Simulation summary

| Crystal | Symmetry | Case | Functional | Remark | Result | measured |
|---|---|---|---|---|---|---|
| monoclinic ordered Sn<sub>0.75</sub>Ge<sub>0.25</sub>Se | Pm | - | r2SCAN+rVV10 | without LO-TO splitting | highest optical phonon frequency at Γ 211 cm-1 | - |
| rhombohedral MgGe<sub>2</sub>Zn<sub>4</sub>O<sub>7</sub> | R3m | - | r²SCAN | - | directional harmonic mean hole mass ⟨1/m<sub>h</sub>*⟩⁻¹ 3.529 mₑ | - |
| rhombohedral La<sub>2</sub>NiTe | R-3m | with the lattice vectors of La<sub>2</sub>PtTe | r²SCAN | without LO-TO splitting | highest optical phonon frequency at Γ 135 cm-1 | - |
| rhombohedral HgCd<sub>3</sub>S<sub>3</sub>Se | R3m | - | Stillinger-Weber (force field) | - | bulk elastic modulus 60 GPa | - |
| trigonal ordered MgSe<sub>0.5</sub>Te<sub>0.5</sub> | P3m1 | ε<sub>biax</sub> = -1.5% in the (0001) plane, all other strains zero | GLLB-SC | - | calculated lowest direct band-gap energy E<sub>dir</sub> 3.702 eV | - |
| Zr3Se2S | R32 | - | PET-OMAD-S (machine-learned potential) | - | VRH shear modulus G 82.86 GPa; VRH Young's modulus 204.3 GPa; highest Γ-point phonon frequency of the simulation cell 298.2 cm-1; enthalpy of mixing ΔH<sub>mix</sub> from the P-6m2 end members ZrS and ZrSe 18.12 meV per atom; Poisson's ratio (Voigt–Reuss–Hill average) 0.233; v<sub>L</sub> (polycrystal) 5.890 km s⁻¹ | - |
| Ba3Sr | Cmmm | - | r²SCAN | doubtful | average Fermi velocity 2.830 10⁵ m/s | - |
| rhombohedral CaTl<sub>2</sub>O<sub>2</sub> | R-3m | - | LDA | - | mean atomic volume 17.8 Å³ per atom | - |
| tetragonal Cu<sub>2</sub>CdZnO<sub>4</sub> | I-42m | - | r²SCAN | - | bulk elastic modulus 148 GPa | - |
| tetragonal SnS<sub>2</sub> | P4<sub>2</sub>/nmc | - | r2SCAN+D3(BJ) | - | mean atomic volume 25.8 Å³ per atom | - |
| L12 AlCu3 | Pm-3m | - | rVV10 | - | enthalpy of formation -0.17 eV per atom | AlCu3 (phase not stated): formation enthalpy = -16.8 kcal/mol (298 K) |
| orthorhombic Ca<sub>6</sub>HfSe<sub>5</sub>S<sub>3</sub> | Fmm2 | - | AK13 | - | average high-frequency dielectric constant 4.436; static refractive index n(0) averaged over directions 2.106 | - |